DFT results

formula & system & theory & remark & harmonic normal-mode frequency [cm⁻¹] \\
\hline
a-SiO2 with 4.1 surface OH sites per nm² & gain peak (mostly the bend of OH bonded to Si) in the infrared difference spectrum (after less before, reacting groups only, field normal to the surface, 20 cm-1 line width) of the step (O)2Hf(NEtMe)2* + H2O → (O)2Hf(NEtMe)(OH)* + HNEtMe (earlier: Hf(NEtMe)4 binds at O-H and loses NEtMe as HNEtMe, then the grafted group loses NEtMe as HNEtMe to another O-H), computational cell 1.5 nm² in area & r2SCAN+rVV10 & such values missed their lab check in r2SCAN+rVV10; one small patch, and a learned potential made the glass; the product may have lower forms & 1143 \\